DFT results

According to r2SCAN, the Co_Mg defect in orthorhombic ordered Mg₀.₅Zn₀.₅O (space group Pmc2₁, No. 26) (chemically ordered alloy) has a Bader charge of the Co atom in charge state +2 of 1.73 e, a Bader charge of the Co atom in charge state +1 of 1.59 e and a Bader charge of the Co atom in charge state 0 of 1.27 e.
At the r2SCAN level, a Co substitutional on Dy in Dy2O3 (dysprosium(III) oxide) (space group Ia-3) (substitutional site 8a, coordination number 6 with O ligands, mean bond length at the site 2.28 Å) shows a Bader charge of the Co atom in charge state +2 of 1.77 e, a Bader charge of the Co atom in charge state +1 of 1.67 e, a Bader charge of the Co atom in charge state 0 of 1.66 e, a Bader charge of the Co atom in charge state -1 of 1.35 e and a Bader charge of the Co atom in charge state -2 of 0.72 e.
According to r2SCAN, the Co_Pb defect in orthorhombic PbZrO₃ (4-fold oxygen-coordinated 4g site, mean bond distance 2.50 Å) has a Bader charge of the Co atom in charge state -3 of 0.11 e.